Crystal  System  Method  Remark  log10(rate on oxidised Co / rate on SiO2) at 250 °C
wurtzite CoO(0001) with 5.7 bridging OH per nm² (a model of cobalt's native oxide) versus amorphous SiO2 with 4.1 OH per nm²  initial uptake of MoCl5 after the inhibitor acetic acid (100 Pa; a layer with a one-molecule gap in each cell wherever it stays), precursor at 10 Pa  transition-state theory on HSE06-D3(BJ)//r2SCAN+rVV10 (no better than guessing on published processes)  r2SCAN+rVV10 missed its lab check on sticking probabilities; first steps on ideal surfaces, not a film's selectivity; one patch of a glass that a learned potential made; the slab has a lower form; this approach missed its lab check on selectivity; uptake on oxidised Co is rough  3.2